| Crystal | Space group | System | Method | Result |
|---|---|---|---|---|
| cadmium orthosilicate (Cd₂SiO₄) | No. 121 | temperature: 300, carriers: electrons, doping: 19 | DFT (r2SCAN) | clamped-ion permittivity ε_∞ used for AMSET transport calculations 3.1; AMSET input static dielectric constant ε_0 7.2; effective polar phonon frequency in energy units 42 meV; longitudinal modulus M passed to AMSET 118 GPa |
| CuAlSeS | No. 25 | temperature: 300, carriers: holes, doping: 19 | DFT (r2SCAN) | clamped-ion permittivity ε_∞ used for AMSET transport calculations 6.4; AMSET input static dielectric constant ε_0 8.5; effective polar phonon frequency in energy units 43 meV; longitudinal modulus M passed to AMSET 126 GPa |
| rubidium sodium lead oxide RbNaPb₂O₃ | No. 155 | temperature: 300, carriers: holes, doping: 19 | DFT (r2SCAN) | clamped-ion permittivity ε_∞ used for AMSET transport calculations 4.4; AMSET input static dielectric constant ε_0 9.4; effective polar phonon frequency in energy units 38 meV; longitudinal modulus M passed to AMSET 50 GPa |
| potassium sodium copper phosphide KNa₂Cu₃P₂ | No. 166 | temperature: 300, carriers: electrons, doping: 19 | DFT (r2SCAN) | clamped-ion permittivity ε_∞ used for AMSET transport calculations 10.0; AMSET input static dielectric constant ε_0 14.2; effective polar phonon frequency in energy units 24 meV; longitudinal modulus M passed to AMSET 71 GPa |
| Ac2O2Te | I4/mmm | temperature: 300, bands: hse06, carriers: holes, doping: 19 | perturbation theory (r²SCAN) | clamped-ion permittivity ε_∞ used for AMSET transport calculations 5.6 |
| lithium strontium nitride LiSrN | No. 131 | temperature: 300, bands: hse06, carriers: holes, doping: 19 | perturbation theory (r²SCAN) | clamped-ion permittivity ε_∞ used for AMSET transport calculations 5.8 |
| 2H-lead(II) iodide | - | temperature: 300, bands: hse06, carriers: electrons, doping: 19 | perturbation theory (r²SCAN) | clamped-ion permittivity ε_∞ used for AMSET transport calculations 5.7 |
| MoSeS | R3m | temperature: 300, bands: hse06, carriers: holes, doping: 19 | perturbation theory (r²SCAN) | clamped-ion permittivity ε_∞ used for AMSET transport calculations 12.6 |
| potassium tantalum nitride KTaN₂ | No. 33 | temperature: 300, bands: hse06, carriers: holes, doping: 19 | perturbation theory (r²SCAN) | clamped-ion permittivity ε_∞ used for AMSET transport calculations 5.1 |
| γ-magnesium orthogermanate | - | temperature: 300, bands: hse06, carriers: electrons, doping: 19 | perturbation theory (r²SCAN) | clamped-ion permittivity ε_∞ used for AMSET transport calculations 3.2 |
| lithium zinc selenide Li₂Zn₂Se₃ | No. 166 | temperature: 300, bands: hse06, carriers: holes, doping: 19 | perturbation theory (r²SCAN) | clamped-ion permittivity ε_∞ used for AMSET transport calculations 5.7 |
| LaSnSbO₆ | No. 149 | temperature: 300, carriers: electrons, doping: 19 | DFT (r2SCAN) | clamped-ion permittivity ε_∞ used for AMSET transport calculations 3.7; AMSET input static dielectric constant ε_0 13.6; effective polar phonon frequency in energy units 49 meV; longitudinal modulus M passed to AMSET 218 GPa |
| CuBe₂BS₄ | No. 121 | temperature: 300, bands: hse06, carriers: holes, doping: 19 | perturbation theory (r²SCAN) | clamped-ion permittivity ε_∞ used for AMSET transport calculations 6.2 |
| Be₂GeO₄ | No. 14 | temperature: 300, bands: hse06, carriers: electrons, doping: 19 | perturbation theory (r²SCAN) | clamped-ion permittivity ε_∞ used for AMSET transport calculations 3.0 |
| bismuth(III) sulfide (Bi₂S₃) | No. 164 | temperature: 300, bands: hse06, carriers: electrons, doping: 19 | perturbation theory (r²SCAN) | clamped-ion permittivity ε_∞ used for AMSET transport calculations 10.8 |
| wurtzite BeS | P63mc | temperature: 300, carriers: electrons, doping: 19 | DFT (r2SCAN) | clamped-ion permittivity ε_∞ used for AMSET transport calculations 4.9; AMSET input static dielectric constant ε_0 7.0; effective polar phonon frequency in energy units 83 meV; longitudinal modulus M passed to AMSET 189 GPa |